Calculated properties

compound	system	functional	result
gaseous RhCl(NH2)	name: amidochlororhodium	ωB97M-V//ωB97X-D3(BJ)	Rh(4d) character of the attached electron's orbital at the anion's equilibrium geometry 95 %; Cl(3p) character of the attached electron's orbital at the anion's equilibrium geometry 4 %; root-mean-square (RMS) radius of the orbital occupied by the extra electron in the geometry-optimized anion 1.1 angstrom
gaseous Rh(Me-amd)(C2H4)	name: (N,N'-dimethylacetamidinato)(ethylene)rhodium	ωB97M-V//ωB97X-D3(BJ)	Rh(4d) character of the attached electron's orbital at the anion's equilibrium geometry 72 %; Rh(5s) character of the attached electron's orbital at the anion's equilibrium geometry 18 %; C(2p) character of the attached electron's orbital at the anion's equilibrium geometry 8 %; root-mean-square (RMS) radius of the orbital occupied by the extra electron in the geometry-optimized anion 1.4 angstrom